The reaction C6H13S* → C6H13* + S* at a full inhibitor layer of hexanethiol (bound by HexSH → C6H13S* + ½ H2; 6.1 per nm²) on pristine W(110) (1.48 nm² periodic slab model) was studied in r2SCAN+rVV10 (remark: the reference surface relaxed to a lower form), where its net Bader charge of the reacting W atom at the TS equals 0.20 e, its net Bader charge of the reacting C atom at the TS equals -0.18 e and its net Bader charge of the reacting S atom at the TS equals -0.83 e. Within r2SCAN+rVV10, the reaction Hf(NMe2)4 → Hf(NMe2)3* + NMe2* (Hf(NMe2)4 = tetrakis(dimethylamido)hafnium) on amorphous WO3 with 4.1 OH per nm² (a model of tungsten's native oxide) (1.46 nm² cell) (remark: one patch of a glass that a learned potential made) is found to have a net Bader charge of the reacting W atom at the TS of 3.00 e, a net Bader charge of the reacting O atom at the TS of -1.11 e, a net Bader charge of the reacting Hf atom at the TS of 2.43 e and a net Bader charge of the reacting N atom at the TS of -1.19 e.